Computed values

We ran DFT (r2SCAN) on orthorhombic KAsH2 (Imm2, orthorhombic) (remark: without LO-TO splitting) and found that its highest-frequency Γ mode without LO–TO splitting is 2120 1/cm.
When K3P4N6F4(PF6) (R-3) is calculated with DFT (r2SCAN), the V/N is 13.6 A^3/atom.
When cubic CaFeH3 (Pm-3m, cubic) is calculated with DFT (r2SCAN), the magnetization M is 0.20 μ_B/atom.
We ran DFT (r2SCAN) on tetragonal RuCu2AlSi (P4/mmm, tetragonal) and found that its calculated band gap Eg is 0.00 eV.
We ran PET-OMat, harmonic (on a structure that the potential relaxed and DFT didn't) on orthorhombic HfOsH3 (Cmcm, orthorhombic) (element: H) and found that its lowest zone-center optical phonon frequency (MLIP, imaginary shown as negative) is 76 1/cm, its maximum phonon frequency at Γ from a machine-learned interatomic potential (no NAC) is 1820 1/cm, its lowest phonon frequency at cell-doubling wavevectors from a machine-learning potential (negative if imaginary) is 52 1/cm, its largest imaginary phonon frequency from a machine-learning potential (given as negative, 0 if none) is 0 1/cm, its MLIP maximum phonon frequency is 1825 1/cm and its MLIP-predicted mean phonon wavenumber is 696 1/cm.
When Sr2La3N3H4 (I4/mmm) is calculated with derived from G0W0 from r²SCAN, the calculated QP gap at the G0W0 level is 0.97 eV.
We ran DFT (r2SCAN) on Cu2MgThSe4 (P-3m1) and found that its magnetization M is 0.00 μ_B/atom.
We ran the Bethe-Salpeter equation (on r²SCAN's bands) on orthorhombic LiI·H2O (Pmma, orthorhombic) and found that its BSE-calculated electron–hole binding energy of the lowest-lying spin-singlet exciton is 0.534 eV, its E(first bright exciton) − E(S1) is 101 meV and its singlet–triplet exchange splitting of the lowest exciton is 129.3 meV.